harmonic transition-state theory on r2SCAN+rVV10//rev-vdW-DF2 gives dissociation of adsorbed SiH$_3$CH$_3$ into SiH$_2$CH$_3$* and H* on Ni-terminated δ-Ni$_2$Si(100) (lattice parameters b < a < c) bearing 5.7 Cl atoms per nm² (1.05 nm² cell) (remark: the same calculation in rev-vdW-DF2 missed its lab check on clean surfaces' barriers; the saddle is mainly another motion than the bond's breaking) a log₁₀ of the forward rate constant k$_f$ (s⁻¹) at 200 °C of 10.0, a log₁₀ of the forward rate constant k$_f$ (s⁻¹) at 300 °C of 10.6, a log₁₀ of the forward rate constant k$_f$ (s⁻¹) at 400 °C of 11.0 and a log10 of the reactive sticking coefficient at 300 °C, neglecting site blocking by the layer of 0.0. r2SCAN+rVV10 predicts that the etch step (*Ge)(*GeH)2GeF + HCl(g) → (*GeH)2GeClF + *GeH (HCl breaking the Ge-Ge back bond) on H-Ge(110) surface with each top Ge atom singly terminated (1.36 nm² cell) (remark: this method missed its lab check on barriers) has a ΔE‡ relative to the adsorbed reactants of 1.84 eV, an E$_{TS}$ (relative to separated reactants) of 1.52 eV and an energy barrier for the reverse reaction of 1.76 eV. DD-PBE0 on HSE06 geometries predicts that the Y$_{\mathrm{Hf}}$ defect in ordered Hf$_{0.5}$Zr$_{0.5}$O$_2$ (Pc) (polar orthorhombic phase, Hf and Zr in alternate (001) planes, charge +1, spin 1, about C1 symmetry, nucleus: Hf with 7 O at 2.01 to 2.20 Å, 2.2 Å from the atom with the most spin) (remark: a lower, rearranged state exists; the defect's images may have set the spin's place; the isotropic part lacks core polarization) has a ¹⁷⁷Hf isotropic hyperfine parameter a$_{iso}$ of -13.9 MHz and an axial part (A∥ − A$_{iso}$)/2 of the ¹⁷⁷Hf hyperfine tensor of -0.37 MHz. DD-r2SCAN predicts that Ti on Si's site next to interstitial H in beta-Si3N4 (P63/m) (in its lowest form at each charge) (remark: not checked against measurements) has a defect relaxation volume in charge state -1 at E$_F$ = E$_{VBM}$ of 9.6 Å³, a relaxation volume of the defect with charge -1, electron chemical potential at the CBM of 7.3 Å³, a dΔE_f/dε for (001) in-plane biaxial strain (positive in tension), q = -1, ε$_F$ = 0 at the VBM of -173 meV/%, a rate of change of the formation energy with uniaxial-stress tensile strain along [100], q = -1, Fermi energy at the valence band edge, lowest value over orientations of -104 meV/% and an upper limit over orientations of the formation energy vs. tensile strain slope, uniaxial stress along [100], charge -1, Fermi energy at the valence band edge of -14 meV/%.